{"formula": "In at the Σ11 (332) symmetric tilt grain boundary about [1-10] in bcc Mo", "case": "Mo-site substitution at the loosest site, GB area per solute 0.93 nm²", "xc": "r2SCAN", "remark": "this method missed its lab check", "segregation energy relative to a substitutional site in bulk Mo (negative = favorable segregation) [eV]": -0.74}
{"formula": "interfacial Ta in the Mo(110)/N-TaN(0001) coincidence interface (N-terminated TaN, WC structure type)", "case": "1.05 nm² of interface per solute atom, surface cell ratio 15:14, relative rotation 0.4°, residual TaN strain 1.4% / -0.7%", "xc": "PBEsol", "remark": "not checked against measurements; an idealized interface, with no sites tried inside the TaN", "min E_seg vs. substitutional solute in bulk Mo (E_seg < 0: segregation favored) [eV]": -0.51}
{"formula": "W at the coincidence boundary between Mo (001) and TiN (001)", "case": "substitutional solute on the Mo sublattice at 2.9 Å from the interfacial plane, 0.79 nm² per solute, 8:9 supercell matching, rotation 45°, in-plane strain in TiN of -0.7% and -0.7%", "xc": "r2SCAN", "remark": "not checked against measurements; an idealized interface, with no sites tried inside the TiN", "segregation energy relative to a substitutional site in bulk Mo (negative = favorable segregation) [eV]": 0.16}
{"formula": "Mo(110)/bcc-Ta(110) (coincidence interface, interfacial solute: Nb)", "case": "1 solute per 0.63 nm², 9:8 surface unit cell match, twist angle 19.5°, Ta strain 1.1% and 1.1%", "xc": "r2SCAN", "remark": "not checked against measurements; an idealized interface, with no sites tried inside the Ta; an atom of the conductor has entered the other material", "min E_seg vs. substitutional solute in bulk Mo (E_seg < 0: segregation favored) [eV]": 0.07}